First-principles data

| compound | symmetry | case | theory | remark | result |
|---|---|---|---|---|---|
| amorphous In-Ga-Zn-O (In:Ga:Zn = 2:1:3) | - | O atom (bonded to 2 In and 2 Zn; 3.20 Å from the defect) at an O vacancy holding one H (charge -1; as H on metal; the missing O was bonded to 1 In and 2 Zn; nearest metals Zn at 1.9 Å, Zn at 2.2 Å, In at 2.4 Å, In at 2.8 Å and Zn at 3.1 Å) | LAK on r2SCAN geometries | such values missed their lab check; a learned potential made the glass; it may ionize in a larger cell; metals trap two of the electrons, and in HSE06 such forms are almost never as stable as charge +1 | ¹⁷O C_Q 3.44 MHz |
| a-InGaZnO4 (low density, 5.24 g/cc) | - | O atom (bonded to 1 Ga and 2 Zn; 2.67 Å from the defect) at an O vacancy (charge 0; the missing O was bonded to 1 In and 3 Zn; nearest metals Zn at 1.8 Å, In at 1.9 Å, Zn at 2.3 Å and Zn at 2.7 Å) | r²SCAN | such values missed their lab check; a learned potential made the glass | ¹⁷O C_Q 5.29 MHz; η (EFG) 0.72 |
| an O vacancy in amorphous Ga-Zn oxide (Ga:Zn = 1:1) | - | 162-atom sample no. 2 | HSE06 (relaxed in HSE06) | a learned potential made the glass; not checked against measurements; the RPA puts such levels lower in energy | E_C − ε(+2/0) with each charge state at its lowest-energy site -0.15 eV |
| SiBr2Cl(a) → SiBr2(a) + Cl(a) on the Si-terminated (110) face of Mo5Si3 | - | - | harmonic transition-state theory on RPBE//rev-vdW-DF2 | further bonds break past the saddle | 200 °C forward rate constant, log10(k/s⁻¹) 6.5; 300 °C forward rate constant, log10(k/s⁻¹) 7.6; 400 °C forward rate constant, log10(k/s⁻¹) 8.3; common logarithm of the rate constant of the back reaction in s⁻¹ per site, at 300 °C and unit coverages 0.0 |
| bare TiN(100) slab | - | reaction [C4H9S]* + WF6 → F* + [C4H9S]WF5 at a full inhibitor layer of butanethiol (bound by BuSH → C4H9S* + ½ H2; 5.6 per nm²), 1.78 nm² supercell, gas pressure 10 Pa | transition-state theory on rev-vdW-DF2//r2SCAN+rVV10 | not checked against measurements; from a constrained structure, not a true saddle; the constraint may raise the top; the reference layer relaxed to a lower form; the top may be a constrained point on the way into the layer; with estimated vibrations | log10 of the reactive uptake coefficient at 400 °C -17.5 |
| aqueous conversion of [In(C2H3N3)(OH)(H2O)4]²⁺ (octahedral, singlet, ligand bound by 1 ring N, protonated at ring N) to [In(C2H3N3)(OH)(H2O)5]²⁺ (pentagonal bipyramidal, singlet, ligand bound by 1 ring N, protonated at ring N) | - | balanced by liquid water; ligand, in any protonation state: 1,2,3-triazole | r2SCAN-D4/SMD//B3LYP-D4 with no outer waters | not checked against measurements | standard Gibbs free energy change at 25 °C 15.4 kJ mol⁻¹ |
| clean Mo(110) surface | - | C atom (bonded to O and 2 C, and to 2 Mo of the surface) of intact adsorbed acetylacetone (enol), adsorbate coverage of 0.89 per nm² | RPBE ΔSCF on r2SCAN+rVV10 geometries | not checked against measurements | core-level C 1s binding-energy shift (relative to C bonded to O and 2 C in gaseous Hacac, 1.31, 1.38 and 1.49 Å from its heavy neighbours, after adding the adsorbate-free surface's work function) -2.08 eV |
| gas-phase reaction SiBr(CH3)3 → Si(CH2)(CH3)2 + HBr | - | - | optB88-vdW//PBE0-D3(BJ) | not checked against measurements | Δ_rH(298 K) 305.2 kJ mol⁻¹ |
| gaseous GaFBr | - | name: bromofluorogallium | CCSD(T)//ωB97X-D3(BJ) | not checked against measurements | vertical ionization potential 9.47 eV; adiabatic ionization potential 8.40 eV; vertical electron affinity 2.52 eV; adiabatic electron affinity 3.07 eV; vertical detachment energy (VDE) of the anion 3.61 eV |
| Si2H6 on the 0.25 ML hcp-O (2×2) precovered Ru(0001) surface | - | coverage 0.99 per nm², reacted: split into 2 × SiH2 (on O and Ru) and 2 × H (on Ru), 2 Si-H and 1 Si-Si bonds opened | vdW-DF2 | not checked against measurements | ΔE_ads, reactive, from the gas phase (exothermic < 0) -3.12 eV |
| ζ-Nb2O5 | - | Mg_{Nb} | HSE | a charge may not be stable | E_ZPL (electron capture, initial charge -2) 2.73 eV; Franck-Condon shift d_FC for capture of an electron by a center of charge -2 1.93 eV; mean phonon energy E_ph for capture of an electron by the -2 charge state 56 meV; lower limit on the Huang–Rhys factor for electron capture by a center of charge -2 34.6; classical energy barrier to non-radiative electron capture by the defect in charge state -2 0.08 eV |
| P63mc 4H-SiC with 2.08% Ga occupancy of the Si sublattice (1.0×10²¹ cm⁻³) | - | charge-neutral periodic doping, hexagonal site bonded to 4 carbon atoms, cell fixed to the undoped r2SCAN lattice, dopant site symmetry 3m, no spin-orbit interaction | r²SCAN | not checked against measurements; another form is close in energy, and other methods may prefer it | free-hole-to-acceptor ratio p/N_A 1 |
| gas-phase reaction Rh(acac)(chd) + H2 → RhH(chd) + Hacac | - | acac: acetylacetonato, chd: 1,3-cyclohexadiene | r2SCAN-D4//PBE0-D3(BJ) | not checked against measurements | ΔH_rxn at 298 K 182.1 kJ mol⁻¹ |
| gaseous IrCp(CO)(CNMe) | - | name: carbonyl(cyclopentadienyl)(methyl isocyanide)iridium | PBE0-D3(BJ)//ωB97X-D3(BJ) | not checked against measurements; the ion is at best metastable; a dipole-bound anion wouldn't show in this basis | adiabatic electron affinity -0.05 eV |
| Pd at the Σ9 (221)[1-10] symmetric tilt grain boundary in fcc Cu | - | one solute atom per 0.77 nm² | r²SCAN | only its sign was checked against measurements | free-surface minus interface segregation energy per solute atom (Rice-Wang, negative = embrittling), with the solute at its as-cleaved surface site -0.01 eV; change in ideal work of separation per area, solute remaining where cleavage leaves it 0.00 J/m^2 |
| Ge-I | - | (V_{Ge}–V_{Ge}) defect complex, at the measured lattice, charge -2, spin 1, about C2h symmetry, nucleus: Ge with 4 Ge at 2.45 to 2.46 Å, 6.71 Å from the atom with the most spin, mean of 2 alike | r2SCAN on HSE06 geometries | the ground state is unsure; probably depends on the cell's size; the isotropic part lacks core polarization | isotropic hyperfine coupling A_iso of the ⁷³Ge nucleus -5.88 MHz; ⁷³Ge dipolar hyperfine constant T (A∥ = a_iso + 2T) -0.29 MHz |
| dissociative attachment process e + SiOBr2 → Br + SiOBr⁻ in the gas phase | - | - | CCSD(T)//ωB97X-D3(BJ) | not checked against measurements | thermodynamic threshold (T = 0 K) 0.23 eV |
| Ir-rich antiphase boundary formed on (1 0 0) between domains of CsCl-type IrAl displaced by 1/2[1 -1 1] | - | - | r²SCAN | - | radius of the largest empty sphere, measured to the nearest nucleus 1.79 angstrom |
| the gas-phase protolysis Ni(CH2CHCH2)Cp + CH3OH → Ni(CH3O)Cp + CH3CHCH2 | - | - | ωB97X-D3(BJ) | spin-contaminated | molar activation entropy from infinitely separated reactants along the singlet reaction path at 1 bar and 298 K -157.9 J/(mol K); zero-point energy correction to the activation enthalpy from separated reactants (singlet pathway) -9.9 kJ mol⁻¹ |
| SrTiO3 (amorphous) | - | reaction Sr-O + H2O → Sr-OH + H-O of one molecule with one Sr-O bond, at one 2.59 Å bond picked as typical, with the attacked Sr bonded to 7 O, and the leaving O to 1 Ti and 3 Sr at angles of 89°, 97° and 110° to the bond, with the molecule beside it, before it reacts | r2SCAN+rVV10 | a learned potential made the glass; other bonds change too | partial charge of the attacked strontium from Bader analysis 1.58 e; q_Bader(leaving O) -1.28 e; Bader charge of the oxygen from the molecule -1.37 e; Bader charge on the transferred H atom 0.65 e |
| t-ZrO2:Nd (P42/nmc) with 6.25% Nd on the cation sublattice and 1.56% charge-compensating V_O on the O sublattice | - | Zr30Nd2O63 SQS supercell, one configuration, matched to the polar phase's (001) plane at +2% biaxial strain, own lowest-energy orientation | r2SCAN+rVV10 | the tetragonal cell is distorted, and is tetragonal only on average | average Born effective charge of Nd 4.12 e; average Born effective charge of Zr 5.31 e; average Born effective charge of O -2.66 e |
| gaseous MeCpH | - | name: 1-methylcyclopentadiene | r2SCAN-D4//ωB97X-D3(BJ) | - | adiabatic ionization potential 7.66 eV |
| FSG (SiOF) with 7 at.% F (modeled as Si36F8O68) | - | one HCl molecule, transition-state structure in the ring of 7 Si and 7 O forming one cell's limiting constriction, whose centre lies 2.02 Å from the nearest atom of the undistorted network, shortest contact 1.80 Å from guest H to host O | r2SCAN+rVV10 | the glass is a bond-switching model | highest harmonic frequency of the guest (host atoms fixed) 2730 1/cm; guest harm. vib. freq. (2nd highest, glass fixed) 590 1/cm; rigid-host harmonic frequency ω of guest mode 3 (in descending order of frequency) 390 1/cm; 4th highest guest harmonic frequency in the frozen-host approximation 240 1/cm; 5th highest guest harmonic frequency in the frozen-host approximation 190 1/cm |
| CuAl2 | I4/mcm | Co on Cu's site | optB86b-vdW on r2SCAN geometries | not checked against measurements | solution energy of Co relative to bulk Co and bulk Cu -0.73 eV |